Computed values

Crystal, Symmetry, Method, Result
SrCaHgP2, Cmc21, r²SCAN+rVV10, Hg 5d electron count per atom (filled states) 9.9; barycentre of the filled part of the Hg 5d band referenced to the valence band edge E_v -7.55 eV; P 3p electron count per atom (filled states) 4.7; barycentre of the filled part of the P 3p band referenced to the valence band edge E_v -2.06 eV
monoclinic Cu₃La₂Pd₂, C2/m, r2SCAN, average Bader volume per La atom 22.4 Å³; average Bader volume per Pd atom 23.2 Å³; average Bader volume per Cu atom 16.6 Å³
orthorhombic As₃Ca₃Ga, Cmce, r²SCAN+rVV10, electron effective mass 0.48 m_e
tetragonal CoPdZr₆, I4/mmm, r2SCAN, site-resolved magnetic moment (Co) 1.57 μ_B; site-resolved magnetic moment (Pd) -0.06 μ_B